Calculated properties

formula	theory	remark	ideal work of separation (W_sep) [J m-2]
Pnma IrSi(101)/Pmn2_1 Cu2CdSiSe4(010) interface	r2SCAN+rVV10	this method failed a lab check: work of separation	0.95